PBEsol on HSE06 geometries predicts that the lithium–silicon complex (Li_{Ga}–Si_{Ga}) in monoclinic gallium sesquioxide (charge 0, spin 1/2, on the Ga site with 4 O at a mean 1.84 Å and the Ga site with 4 O at a mean 1.84 Å, about C1 symmetry, nucleus: Ga with 4 O at 1.83 to 1.87 Å, 3.34 Å from the atom with the most spin) (remark: the isotropic part lacks core polarization) has an isotropic ⁶⁹Ga hyperfine coupling a of -20.6 MHz and an axial ⁶⁹Ga hyperfine coupling b (A∥ = a + 2b) of 0.65 MHz.

DD-PBE0 on HSE06 geometries gives a tantalum-on-gallium substitution (Ta_{Ga}) in gallium monoarsenide (charge 0, spin 1, about Td symmetry, nucleus: Ga with 4 As at 2.45 Å, 8.03 Å from the atom with the most spin, mean of 12 alike) (remark: the isotropic part lacks core polarization) an isotropic ⁶⁹Ga hyperfine coupling a of 3.75 MHz and an axial ⁶⁹Ga hyperfine coupling b (A∥ = a + 2b) of 0.15 MHz.

HSE06 gives the arsenic–fluorine complex (As_{N}–F_{i}) in gallium mononitride (charge 0, spin 1/2, about Cs symmetry, nucleus: Ga with 3 N at 1.90 to 1.92 Å and 1 As at 2.31 Å, 2.31 Å from the atom with the most spin) (remark: this charge is never the stable one; the isotropic part lacks core polarization) an isotropic ⁶⁹Ga hyperfine coupling a of 79.4 MHz and an axial ⁶⁹Ga hyperfine coupling b (A∥ = a + 2b) of 55.4 MHz.

DD-PBE0 on HSE06 geometries gives the gallium–gallium complex (Ga_{Si}–Ga_{Si}) in zinc-blende Si0.5Ge0.5 (an ordered alloy, charge -1, spin 1/2, about C2v symmetry, nucleus: Ga with 4 Ge at 2.42 to 2.45 Å, part of the defect, 2.44 Å from the atom with the most spin, mean of 2 alike) (remark: the cell is far too small for this state; the isotropic part lacks core polarization) an isotropic ⁶⁹Ga hyperfine coupling a of -12.9 MHz and an axial ⁶⁹Ga hyperfine coupling b (A∥ = a + 2b) of 15.8 MHz.

HSE06 predicts that the cadmium–hydrogen complex (Cd_{Ga}–H_{i}) in gallium monophosphide (charge -1, spin 1/2, about C3v symmetry, nucleus: Ga with 4 P at 2.33 to 2.37 Å, 7.75 Å from the atom with the most spin, mean of 3 alike) (remark: this charge is never the stable one; the isotropic part lacks core polarization) has an isotropic ⁶⁹Ga hyperfine coupling a of 45.2 MHz and an axial ⁶⁹Ga hyperfine coupling b (A∥ = a + 2b) of 1.69 MHz.

r2SCAN on HSE06 geometries predicts that Ga on Si's site next to interstitial Cr in diamond cubic Si (space group Fd-3m) (charge +1, spin 2, about Cs symmetry, nucleus: Ga with 4 Si at 2.33 to 2.54 Å and 1 Cr at 2.46 Å, part of the defect, 2.46 Å from the atom with the most spin) (remark: the isotropic part lacks core polarization; in a test radical the isotropic part was over 25% off the all-electron value) has an isotropic ⁶⁹Ga hyperfine coupling a of -17.8 MHz and an axial ⁶⁹Ga hyperfine coupling b (A∥ = a + 2b) of -5.87 MHz.